Calculations on a slab model of the antipolar orthorhombic Pbca HfO2 (100) surface (free-standing, 5 cation layers) (indexed on a 10.0 × 5.2 × 5.0 Å cell, bare) with r2SCAN+rVV10 (remark: not checked against measurements) yield an average metal–oxygen bond distance for O bonded to 2 cations on the side with the lower vacuum level of 2.02 Å, an average Bader charge of 2-fold cation-coordinated oxygen at the lower-vacuum-level surface of -1.28 e, an average metal–oxygen bond distance for O bonded to 3 cations on the side with the lower vacuum level of 2.07 Å and an average Bader charge of 3-fold cation-coordinated oxygen at the lower-vacuum-level surface of -1.29 e. With r2SCAN+rVV10, we obtain for a substrate-free ZrO2 film 6 cation layers thick, cut parallel to the (001) plane of the monoclinic P21/c crystal (with 3 H2O taken up on each face per 27 Å² cell) (remark: not checked against measurements; some molecules are loosely bound and turn easily; sensitive to the arrangement of H) a mean M–(μ_2-O) bond distance on the face with the higher vacuum energy level of 2.04 Å, an avg. O Bader charge (bound to 2 cations, higher-E_vac face) of -1.28 e, a mean M–(μ_3-O) bond distance on the face with the higher vacuum energy level of 2.11 Å, an avg. O Bader charge (bound to 3 cations, higher-E_vac face) of -1.31 e, a mean bond distance of OH bridging 2 cations on the side with the higher vacuum level of 2.19 Å and an average net Bader charge of OH with 2 cation neighbors at the higher-vacuum-level surface of -0.70 e. Calculations on a substrate-free Hf0.5Zr0.5O2 film 6 cation layers thick, cut parallel to the (010) plane of the monoclinic P21/c crystal (Hf and Zr in alternate planes, in-plane lattice relaxed, with areas as cut, bare) with r2SCAN+rVV10 (remark: not checked against measurements) yield a mean M–(μ_2-O) bond distance on the face with the higher vacuum energy level of 1.98 Å, an avg. O Bader charge (bound to 2 cations, higher-E_vac face) of -1.24 e, a mean M–(μ_4-O) bond distance on the face with the higher vacuum energy level of 2.22 Å and an avg. O Bader charge (bound to 4 cations, higher-E_vac face) of -1.37 e.